Calculated properties

Crystal & Space group & System & Method & Remark & Result \\
\hline
amorphous oxide with a metal composition of In:Ga:Zn = 4:1:1 & - & O atom (bonded to 2 In and 1 Zn; 3.46 Å from the defect) at interstitial H (charge +1; as a hydroxyl; nearest metals Ga at 2.7 Å, In at 2.7 Å, In at 2.8 Å, In at 2.9 Å and In at 3.0 Å) & r2SCAN & such values missed their lab check; a learned potential made the glass; includes a lasting rearrangement of the glass & ¹⁷O C_Q 2.96 MHz; η$_{Q}$ 0.57 \\
gaseous AlH2(hmds) & - & name: (bis(trimethylsilyl)amido)dihydridoaluminium & G0W0@ωB97X-D3(BJ)//ωB97X-D3(BJ) & not checked against measurements & binding energy of occupied level 14 counted down from the HOMO, degenerate levels counted once 15.6 eV; binding energy of occupied level 15 counted down from the HOMO, degenerate levels counted once 16.4 eV; binding energy of occupied level 16 counted down from the HOMO, degenerate levels counted once 22.0 eV; binding energy of occupied level 17 counted down from the HOMO, degenerate levels counted once 22.6 eV; binding energy of occupied level 18 counted down from the HOMO, degenerate levels counted once 22.9 eV; binding energy of occupied level 19 counted down from the HOMO, degenerate levels counted once 24.9 eV \\
the aqueous oxidation of the Si-Si bond of SiHF-Si on an edge of a ten-atom cage cut from silicon and capped with H, as on a (100) face (a cluster model of silicon) by peracetic acid with HF & - & 3 further explicit waters, etchant at 1 mol/L, its parts already together, an alternative to the lowest path found, one-step oxidation & LC-ωPBE-D3(BJ)/SMD//B3LYP-D4 & this method missed its lab check & activation free energy at 25 °C (largest rise from the reactants or any earlier minimum) 92.4 kJ/mol \\
gaseous La(OH)(OEt)2 & - & name: diethoxo(hydroxo)lanthanum & ωB97M-V without VV10//ωB97X-D3(BJ) & - & permanent dipole moment (PDM) 2.31 D \\
InAlP$_{2}$ & P$\bar{4}$m2 & Ni at an interstitial site & DD-RSH-CAM & a lower state may be missing; this method missed its lab check on levels & emission FWHM at room temperature for electron capture in charge state +2 0.25 eV \\
ZnSe & F-43m & interstitial Cu at the Se core of the 30° Shockley partial, Burgers vector 1/6⟨112⟩, line along ⟨110⟩, glide plane (111), lowest core structure found, one defect per 16.0 Å of line & HSE06 on r²SCAN geometries & the same calculation in r2SCAN missed its lab check in Si; includes the potential of a charged line, which depends on the cell & binding energy to the dislocation in charge state +1 (positive = attractive) 1.53 eV \\
hydroxylated monoclinic HfO$_{2}$($\bar{1}$11) surface (2.3 terminal OH/nm², 2.3 bridging OH/nm²) & - & N atom (in C4H13N2OSn; bonded to 2 C and Sn, and to Hf of the surface) of the adsorbed product of the step O-Sn(NMe2)3* + H2O → O-Sn(NMe2)2(OH)* + HNMe2 (earlier: Sn(NMe2)4 binds at O-H and loses NMe2 as HNMe2), at a coverage of 0.76/nm² & r²SCAN ΔSCF on r²SCAN+rVV10 geometries & its lab check passed, but had no case like this; the product may have lower forms & BE(N 1s) relative to E$_{vac}$ of the surface prior to adsorption (single-line experimental calibration) 403.48 eV \\
reaction MoCp(CO)2(NO)* → MoCp(CO)(NO)* + CO* on Mo(110) precovered with 4.6 NH per nm² & - & 1.75 nm² of surface per periodic cell & r²SCAN+rVV10//rev-vdW-DF2 & the same calculation in rev-vdW-DF2 missed its lab check on clean surfaces' barriers & transition-state energy relative to the gas-phase reactant -5.57 eV; change in transition-state energy from the clean surface, with both energies relative to the gas 0.67 eV \\